Simulation summary

r²SCAN+SOC predicts that hafnium tantalum niobium carbide (Hf2Ta3NbC6) (P-1, No. 2) has an electronic density of states near the Fermi level (within about 0.4 eV) of 0.274 states/eV per atom.